DFT results

bare Ru(0001) surface versus a methylated amorphous SiO2 surface used to model SiOCH, with 2.8 Si-CH3 and 1.4 OH per nm², initial uptake of bis(ethylcyclopentadienyl)ruthenium after the inhibitor 1-hexyne (100 Pa; a layer with a one-molecule gap in each cell wherever it stays), under 10 Pa of precursor by transition-state theory on optB88-vdW//r2SCAN+rVV10 (no better than guessing on published processes) (remark: r2SCAN+rVV10 missed its lab check on sticking probabilities; first steps on ideal surfaces, not a film's selectivity; one patch of a glass that a learned potential made; the limits are for a further step that takes 1 s or no time; the slab may have a lower form; this approach missed its lab check on selectivity; uptake on Ru(0001) is rough; uptake on SiOCH may be too high) -> lower bound on log10(r_uptake on Ru(0001) / r_uptake on SiOCH) at 150 °C -12.8, upper limit of the common logarithm of the uptake rate on Ru(0001) divided by that on SiOCH, 150 °C -9.1